r2SCAN+U run on CaMn2ZrO6 in R3 finished: average Bader volume of Ca = 11.6 Å3, average Bader volume of Mn = 8.1 Å3, average Bader volume of Zr = 10.6 Å3, average Bader volume of O = 13.0 Å3
r²SCAN run on tetragonal Ga6NiLa in P4/mmm, No. 123 finished: average Bader volume of La = 22.5 Å3, average Bader volume of Ni = 14.8 Å3, average Bader volume of Ga = 17.7 Å3
r²SCAN run on AgAu6Sn2 in C2/m finished: average Bader volume of Ag = 16.3 Å3, average Bader volume of Au = 20.6 Å3, average Bader volume of Sn = 20.0 Å3
r2SCAN+rVV10 run on cubic Tl3SbSe3 in P2_13, No. 198 finished: average Bader volume of Tl = 29.8 Å3, average Bader volume of Sb = 26.6 Å3, average Bader volume of Se = 31.7 Å3